Calculated properties

WC gives Ni5Ta (No. 65) a density of states within about 0.4 eV of the Fermi energy of 0.899 states/eV per atom. v2-sregTM predicts that Ta substituting for Sc in LaSc2In3 (P4/mmm) (1 in 8) has a density of states within about 0.4 eV of the Fermi energy of 0.837 states/eV per atom. PBEsol predicts that neutral Hf on the Fe site (site 2 of 2) in Ga6Fe6Hf (No. 71) (26-atom simulation cell) has a density of states within about 0.4 eV of the Fermi energy of 0.606 states/eV per atom, a spin polarisation in the vicinity of the Fermi level of -24.43 %, a total spin moment ms of the cell of 17.89 μB and a largest local spin magnetic moment μ_spin of 1.928 μB. PBEsol predicts that Ge replacing Sn in SnGa3Pt4Sr2 (No. 115) (1-in-4 replacement) has a density of states within about 0.4 eV of the Fermi energy of 0.499 states/eV per atom. r2SCAN+SOC predicts that Ti replacing Nb in VNbSb4 (No. 8) (1-in-6 replacement) has a density of states within about 0.4 eV of the Fermi energy of 0.350 states/eV per atom. BEEF-vdW gives a neutral missing O atom in Co2LiO4 spinel (28-atom simulation cell) a density of states within about 0.4 eV of the Fermi energy of 0.813 states/eV per atom, a spin polarisation in the vicinity of the Fermi level of -48.33 %, a total spin moment ms of the cell of 3.947 μB and a largest local spin magnetic moment μ_spin of 0.630 μB. r2SCAN gives S replacing Se (site 3 of 3) in La6GeSe5 (No. 12) (1-in-15 replacement) a density of states within about 0.4 eV of the Fermi energy of 0.492 states/eV per atom. r2SCAN+SOC gives Ag replacing Pt in PtCaP (No. 187) (25% Ag substitution) a density of states within about 0.4 eV of the Fermi energy of 0.333 states/eV per atom. PBEsol predicts that a neutral missing Ti atom (next to 8 Cu and 4 Ti) in Cu4AgTi3 (No. 25) (32-atom simulation cell) has a density of states within about 0.4 eV of the Fermi energy of 0.860 states/eV per atom. HSE06 predicts that Sc substituting for Y in Ba2YMoO6 (Fm-3m) (1 in 4) has a density of states within about 0.4 eV of the Fermi energy of 0.323 states/eV per atom. LDA predicts that Fe2MnGe3 (No. 65) has a density of states within about 0.4 eV of the Fermi energy of 0.737 states/eV per atom, a spin polarisation in the vicinity of the Fermi level of -31.71 % and a largest local spin magnetic moment μ_spin of 2.315 μB. HISS gives Au substituting for Ag (site 2 of 4) in AgAl (Fmm2) (1 in 12) a density of states within about 0.4 eV of the Fermi energy of 0.288 states/eV per atom.